DFT results

Formula, Space group, Case, Functional, Remark, Surface energy [J/m²]
Cu2ZnSiSe2S2, "C2, No. 5", (30-1)-oriented surface, r²SCAN, -, 0.51
ScCo2Sn2, "Pmmn, No. 59", (011)-oriented surface, r²SCAN, -, 1.24
Fe2Co4GaSi, "P4/mmm, No. 123", (112)-oriented surface, r²SCAN, -, 2.37
KU2P3O14, "Pbcn, No. 60", (110)-oriented surface, r²SCAN, -, 0.71
Ti2TaC, "C2/m, No. 12", (100)-oriented surface, r²SCAN, -, 2.27
Sc3AlO6, "R-3, No. 148", (11-23)-oriented surface, r²SCAN, -, 1.54
OsSbSe, "P2_1/c, No. 14", (010)-oriented surface, r²SCAN+rVV10, -, 1.45
WMo, "Cmmm, No. 65", (131)-oriented surface, r²SCAN, -, 3.43
AgZn2InTe4, "I-42m, No. 121", (101)-oriented surface, r²SCAN+rVV10, -, 0.48
bismuth(III) oxide (Bi2O3), "P-42_1c, No. 114", (101)-oriented surface, r²SCAN, -, 0.37
BaAgInSn2, "I4mm, No. 107", (100)-oriented surface, r²SCAN, -, 0.56
LiTa3O8, "P2_1/c, No. 14", (21-2)-oriented surface, r²SCAN, -, 1.15
RaAl(BO3)F2, P-62c, (0001) surface, r²SCAN, -, 0.61
CaBiO3, "P2_1/c, No. 14", (110)-oriented surface, r²SCAN+rVV10, -, 1.02
NbCrSi, "P-62m, No. 189", "(10-11)-oriented surface, spin polarisation off", GGA-PBEsol, -, 3.10
Hf7TiO16, P-1, (1-31) surface, r²SCAN, -, 1.36
Li4La3Sb4, "Immm, No. 71", (011)-oriented surface, r²SCAN+rVV10, -, 0.73
BaMg2S3, Immm, (001) surface, r²SCAN, -, 0.58
Ca3NiGe3, "C2/m, No. 12", "(20-1)-oriented surface, spin polarisation off", r²SCAN, -, 0.57
Ca4Cu, "C2/m, No. 12", (10-1)-oriented surface, r²SCAN, -, 0.52
CdZn4Te5, "I-4, No. 82", (130)-oriented surface, r²SCAN+rVV10, -, 0.54
Sc3TaCo4, "P4/mmm, No. 123", (110)-oriented surface, r²SCAN, -, 2.05
Ag2ZnGeTeS3, "Cm, No. 8", (001)-oriented surface, r²SCAN, -, 0.40
Ti2ZnAl, "P4/mmm, No. 123", (001)-oriented surface, r²SCAN, -, 2.00
GdRu3B2, "P6/mmm, No. 191", (10-10)-oriented surface, r²SCAN, -, 2.27
AlGe, "P6_3/mmc, No. 194", (0001)-oriented surface, r²SCAN, perhaps lowered by a distortion, 0.20
Cu2CdGeTe2Se2, "Fmm2, No. 42", (001)-oriented surface, r²SCAN+rVV10, -, 0.45
Sc3Zr2Sb3, P63/mcm, (10-10) surface, r²SCAN+rVV10, -, 1.44
monoclinic Cr3Te4, -, (20-1)-oriented surface, r²SCAN, -, 0.27
NbMnCo4, "F-43m, No. 216", (211)-oriented surface, r²SCAN, -, 2.66
rhombohedral LN, "R3c, No. 161", (02-21)-oriented surface, r²SCAN, -, 1.17
Mg4HgS5, "R3m, No. 160", (11-20)-oriented surface, r²SCAN+rVV10, -, 0.67